Relaxed structures from a DFT study of the etch step CH3F(g) → CH3 (on 1 Ti) + F (on 1 Ti) (CH3F breaking its C-F bond) on bare TiC(100)

They can include metastable forms and reference structures, such as a clean host or a free molecule. Learned potentials proposed many of the starting structures, and made any amorphous part.

A slab (C53FH3Ti52), relaxed in r2SCAN+rVV10 with the first 52 atoms held:
109
Lattice="11.0156 0 0 0 11.0156 0 0 0 22.5" pbc="T T F"
C 0 0 6
Ti 2.118 0.424 6
C 4.237 0.847 6
Ti 6.355 1.271 6
C 8.473 1.695 6
Ti 10.592 2.118 6
C 1.695 2.542 6
Ti 3.813 2.966 6
C 5.931 3.389 6
Ti 8.05 3.813 6
C 10.168 4.237 6
Ti 1.271 4.66 6
C 3.389 5.084 6
Ti 5.508 5.508 6
C 7.626 5.931 6
Ti 9.745 6.355 6
C 0.847 6.779 6
Ti 2.966 7.203 6
C 5.084 7.626 6
Ti 7.203 8.05 6
C 9.321 8.473 6
Ti 0.424 8.897 6
C 2.542 9.321 6
Ti 4.66 9.745 6
C 6.779 10.168 6
Ti 8.897 10.592 6
Ti 0 0 8.16
C 2.118 0.424 8.16
Ti 4.237 0.847 8.16
C 6.355 1.271 8.16
Ti 8.473 1.695 8.16
C 10.592 2.118 8.16
Ti 1.695 2.542 8.16
C 3.813 2.966 8.16
Ti 5.931 3.389 8.16
C 8.05 3.813 8.16
Ti 10.168 4.237 8.16
C 1.271 4.66 8.16
Ti 3.389 5.084 8.16
C 5.508 5.508 8.16
Ti 7.626 5.931 8.16
C 9.745 6.355 8.16
Ti 0.847 6.779 8.16
C 2.966 7.203 8.16
Ti 5.084 7.626 8.16
C 7.203 8.05 8.16
Ti 9.321 8.473 8.16
C 0.424 8.897 8.16
Ti 2.542 9.321 8.16
C 4.66 9.745 8.16
Ti 6.779 10.168 8.16
C 8.897 10.592 8.16
C -0.001 -0.001 10.319
Ti 2.119 0.424 10.296
C 4.237 0.847 10.319
Ti 6.355 1.271 10.296
C 8.473 1.695 10.318
Ti 10.592 2.12 10.295
C 1.695 2.542 10.319
Ti 3.813 2.966 10.297
C 5.932 3.389 10.32
Ti 8.05 3.813 10.296
C 10.168 4.236 10.318
Ti 1.271 4.66 10.296
C 3.39 5.084 10.319
Ti 5.508 5.508 10.297
C 7.627 5.932 10.321
Ti 9.743 6.361 10.303
C 0.846 6.78 10.32
Ti 2.966 7.203 10.296
C 5.084 7.626 10.318
Ti 7.209 8.051 10.304
C 9.321 8.474 10.326
Ti 0.418 8.896 10.302
C 2.542 9.32 10.318
Ti 4.66 9.744 10.296
C 6.78 10.168 10.32
Ti 8.898 10.585 10.303
Ti 0.003 0.005 12.389
Ti 4.237 0.847 12.398
Ti 8.474 1.694 12.395
Ti 1.695 2.543 12.398
Ti 5.931 3.389 12.398
Ti 10.167 4.239 12.397
Ti 3.39 5.085 12.398
Ti 7.625 5.929 12.397
Ti 0.851 6.776 12.396
Ti 5.085 7.627 12.397
Ti 2.541 9.32 12.396
Ti 6.774 10.17 12.395
C 2.118 0.425 12.502
C 6.354 1.271 12.502
C 10.592 2.118 12.503
C 3.813 2.966 12.502
C 8.049 3.812 12.502
C 1.272 4.66 12.5
C 5.508 5.506 12.501
C 9.746 6.345 12.5
C 2.966 7.201 12.503
C 7.193 8.048 12.499
Ti 9.321 8.472 12.462
C 0.432 8.9 12.508
C 4.66 9.746 12.502
C 8.895 10.601 12.506
F 9.322 8.458 14.783
H 10.974 9.488 15.341
H 9.42 10.386 15.392
C 9.918 9.441 15.602
H 9.77 9.124 16.631

A slab (C53FH3Ti52), relaxed in r2SCAN+rVV10 with the first 52 atoms held:
109
Lattice="11.0156 0 0 0 11.0156 0 0 0 22.5" pbc="T T F"
C 0 0 6
Ti 2.118 0.424 6
C 4.237 0.847 6
Ti 6.355 1.271 6
C 8.473 1.695 6
Ti 10.592 2.118 6
C 1.695 2.542 6
Ti 3.813 2.966 6
C 5.931 3.389 6
Ti 8.05 3.813 6
C 10.168 4.237 6
Ti 1.271 4.66 6
C 3.389 5.084 6
Ti 5.508 5.508 6
C 7.626 5.931 6
Ti 9.745 6.355 6
C 0.847 6.779 6
Ti 2.966 7.203 6
C 5.084 7.626 6
Ti 7.203 8.05 6
C 9.321 8.473 6
Ti 0.424 8.897 6
C 2.542 9.321 6
Ti 4.66 9.745 6
C 6.779 10.168 6
Ti 8.897 10.592 6
Ti 0 0 8.16
C 2.118 0.424 8.16
Ti 4.237 0.847 8.16
C 6.355 1.271 8.16
Ti 8.473 1.695 8.16
C 10.592 2.118 8.16
Ti 1.695 2.542 8.16
C 3.813 2.966 8.16
Ti 5.931 3.389 8.16
C 8.05 3.813 8.16
Ti 10.168 4.237 8.16
C 1.271 4.66 8.16
Ti 3.389 5.084 8.16
C 5.508 5.508 8.16
Ti 7.626 5.931 8.16
C 9.745 6.355 8.16
Ti 0.847 6.779 8.16
C 2.966 7.203 8.16
Ti 5.084 7.626 8.16
C 7.203 8.05 8.16
Ti 9.321 8.473 8.16
C 0.424 8.897 8.16
Ti 2.542 9.321 8.16
C 4.66 9.745 8.16
Ti 6.779 10.168 8.16
C 8.897 10.592 8.16
C -0.001 -0.001 10.32
Ti 2.119 0.424 10.297
C 4.236 0.847 10.32
Ti 6.355 1.272 10.296
C 8.473 1.695 10.319
Ti 10.592 2.119 10.297
C 1.695 2.542 10.319
Ti 3.813 2.966 10.297
C 5.932 3.389 10.32
Ti 8.05 3.813 10.296
C 10.168 4.236 10.318
Ti 1.271 4.66 10.297
C 3.39 5.084 10.32
Ti 5.508 5.508 10.297
C 7.627 5.932 10.32
Ti 9.744 6.361 10.304
C 0.847 6.779 10.32
Ti 2.966 7.203 10.297
C 5.084 7.626 10.319
Ti 7.209 8.051 10.304
C 9.321 8.474 10.326
Ti 0.417 8.896 10.304
C 2.543 9.321 10.319
Ti 4.659 9.744 10.295
C 6.78 10.167 10.319
Ti 8.899 10.585 10.303
Ti 0.003 0.003 12.396
Ti 4.236 0.848 12.398
Ti 8.474 1.694 12.395
Ti 1.695 2.543 12.398
Ti 5.931 3.389 12.398
Ti 10.168 4.238 12.397
Ti 3.39 5.084 12.398
Ti 7.624 5.927 12.395
Ti 0.85 6.776 12.397
Ti 5.085 7.626 12.395
Ti 2.541 9.32 12.397
Ti 6.774 10.171 12.389
C 2.119 0.424 12.503
C 6.355 1.271 12.503
C 10.593 2.118 12.503
C 3.813 2.966 12.504
C 8.049 3.813 12.503
C 1.272 4.66 12.502
C 5.508 5.507 12.502
C 9.747 6.346 12.499
C 2.966 7.201 12.502
C 7.194 8.049 12.506
Ti 9.322 8.472 12.461
C 0.433 8.899 12.499
C 4.661 9.745 12.503
C 8.895 10.6 12.504
F 9.347 8.467 14.78
H 8.303 10.119 15.309
H 7.434 8.551 15.441
C 8.374 9.073 15.605
H 8.724 8.967 16.63

A slab (C53FH3Ti52), relaxed in r2SCAN+rVV10 with the first 52 atoms held:
109
Lattice="11.0156 0 0 0 11.0156 0 0 0 22.5" pbc="T T F"
C 0 0 6
Ti 2.118 0.424 6
C 4.237 0.847 6
Ti 6.355 1.271 6
C 8.473 1.695 6
Ti 10.592 2.118 6
C 1.695 2.542 6
Ti 3.813 2.966 6
C 5.931 3.389 6
Ti 8.05 3.813 6
C 10.168 4.237 6
Ti 1.271 4.66 6
C 3.389 5.084 6
Ti 5.508 5.508 6
C 7.626 5.931 6
Ti 9.745 6.355 6
C 0.847 6.779 6
Ti 2.966 7.203 6
C 5.084 7.626 6
Ti 7.203 8.05 6
C 9.321 8.473 6
Ti 0.424 8.897 6
C 2.542 9.321 6
Ti 4.66 9.745 6
C 6.779 10.168 6
Ti 8.897 10.592 6
Ti 0 0 8.16
C 2.118 0.424 8.16
Ti 4.237 0.847 8.16
C 6.355 1.271 8.16
Ti 8.473 1.695 8.16
C 10.592 2.118 8.16
Ti 1.695 2.542 8.16
C 3.813 2.966 8.16
Ti 5.931 3.389 8.16
C 8.05 3.813 8.16
Ti 10.168 4.237 8.16
C 1.271 4.66 8.16
Ti 3.389 5.084 8.16
C 5.508 5.508 8.16
Ti 7.626 5.931 8.16
C 9.745 6.355 8.16
Ti 0.847 6.779 8.16
C 2.966 7.203 8.16
Ti 5.084 7.626 8.16
C 7.203 8.05 8.16
Ti 9.321 8.473 8.16
C 0.424 8.897 8.16
Ti 2.542 9.321 8.16
C 4.66 9.745 8.16
Ti 6.779 10.168 8.16
C 8.897 10.592 8.16
Ti 2.121 0.425 10.298
C 4.239 0.849 10.312
Ti 6.356 1.273 10.293
C 8.473 1.697 10.313
Ti 10.587 2.123 10.292
C 1.693 2.545 10.314
Ti 3.815 2.968 10.291
C 5.932 3.388 10.314
Ti 8.05 3.811 10.294
C 10.168 4.23 10.314
Ti 1.27 4.652 10.29
C 3.391 5.083 10.315
Ti 5.508 5.507 10.293
C 7.628 5.934 10.321
Ti 9.738 6.377 10.32
C 0.841 6.786 10.339
Ti 2.969 7.201 10.297
C 5.083 7.625 10.313
Ti 7.219 8.053 10.313
C 9.329 8.475 10.318
Ti 0.408 8.904 10.345
C 2.54 9.319 10.319
Ti 4.668 9.745 10.287
C 6.781 10.165 10.322
Ti 8.901 10.57 10.32
C 11.012 11.006 10.335
Ti 11.009 0.041 12.412
Ti 4.236 0.855 12.388
Ti 8.469 1.689 12.393
Ti 1.7 2.541 12.391
Ti 5.93 3.386 12.395
Ti 10.16 4.236 12.394
Ti 3.395 5.079 12.394
Ti 7.614 5.913 12.397
Ti 0.858 6.721 12.392
Ti 5.089 7.621 12.392
Ti 2.592 9.324 12.386
Ti 6.768 10.18 12.398
C 2.136 0.454 12.473
C 6.349 1.274 12.493
C 10.592 2.117 12.498
C 3.815 2.969 12.496
C 8.044 3.81 12.494
C 1.273 4.657 12.495
C 5.507 5.501 12.493
C 9.743 6.315 12.492
C 2.972 7.191 12.496
C 7.165 8.038 12.485
C 4.659 9.747 12.495
C 8.875 10.624 12.498
C 0.455 8.91 12.613
Ti 9.246 8.453 12.677
C 0.791 9.297 14.064
H 1.878 9.393 14.336
H 0.368 10.274 14.419
F 9.267 8.453 14.504
H 0.383 8.583 14.784
